compound & space group & functional & remark & result \\
\hline
Mo14 Ni1 S31 Ti2 & P1, triclinic & r²SCAN & - & ΔHf -0.9 eV/atom \\
Al3 Ba1 K2 Si3 & P6_3/mcm, hexagonal & r²SCAN & - & net spin moment 0.0 μB per atom \\
H2 K1 N1(001) surface & P2_1/m, monoclinic & band alignment in G0W0 (on r2SCAN's bands) & about 1.0 eV less on a face of like energy & ionisation potential of the most stable crystal face from one-shot GW 5.76 eV; EA (G0W0) 0.70 eV \\
Cu3 O19 Ta7 & P6_3/m, hexagonal & r²SCAN & - & density ρ 8.61 g/cc; energy relative to competing phases 20 meV atom⁻¹; cohesive energy per atom 6.86 eV/atom \\
ordered Mg0.625Zn0.375O & P4/mmm, tetragonal & r2SCAN, at 300 K with vibrations & - & r2SCAN volume at room temperature including vibrational effects 9.61 A^3/atom \\
LiZnGaSi3S3 & P2/m & r2SCAN+rVV10 & - & computed bandgap 0.7 eV \\
La4 O13 Si4 & P-1, triclinic & r²SCAN & - & shear modulus μ 45 GPa; elastic modulus 116 GPa \\
ordered In0.875Ga0.125P(110) surface & F-43m, cubic & r2SCAN+rVV10 & - & surface energy 0.8 J/m² \\